Simulation summary

formula  symmetry  case  theory  result
Hf3Ti3C2N4  P4mm  Se substituting for N (site 3 of 4), 1 in 16  SevenNet-0 (machine-learned potential)  substitutional energy 3.70 eV
(10$\bar{1}$0) Y$_{3}$Ni$_{2}$AuIn$_{3}$ surface  P$\bar{6}$2m, #189  t$_{film}$ = 6.5 Å  PET-OMat-S (machine-learned potential)  surface energy γ 1.16 J/m²